La5In2Bi2 (Cmce) was studied in r²SCAN+rVV10, where its La 5d orbital occupancy per atom equals 2.0, its centroid of the occupied La 5d PDOS (EF = 0) equals -1.72 eV, its La 4f orbital occupancy per atom equals 0.1, its centroid of the occupied La 4f PDOS (EF = 0) equals -1.28 eV, its In 5s orbital occupancy per atom equals 1.1 and its centroid of the occupied In 5s PDOS (EF = 0) equals -5.26 eV.

Within r²SCAN+rVV10, monoclinic PdY₄Te₂Se (P2/m) is found to have a Te 5p orbital occupancy per atom of 4.6, a centroid of the occupied Te 5p PDOS (EF = 0) of -4.06 eV, a Se 4p orbital occupancy per atom of 4.6 and a centroid of the occupied Se 4p PDOS (EF = 0) of -4.90 eV.

Within r²SCAN, tetragonal SnRhSc₂ (P4/mmm) is found to have a Sc 3d orbital occupancy per atom of 1.8, a centroid of the occupied Sc 3d PDOS (EF = 0) of -2.40 eV, a Rh 4d orbital occupancy per atom of 8.4, a centroid of the occupied Rh 4d PDOS (EF = 0) of -3.01 eV, a Sn 5s orbital occupancy per atom of 1.4 and a centroid of the occupied Sn 5s PDOS (EF = 0) of -7.81 eV.

Sc4Mo3 (Cmme) was studied in r²SCAN, where its Sc 3d orbital occupancy per atom equals 1.8, its centroid of the occupied Sc 3d PDOS (EF = 0) equals -1.30 eV, its Mo 4d orbital occupancy per atom equals 5.4 and its centroid of the occupied Mo 4d PDOS (EF = 0) equals -1.85 eV.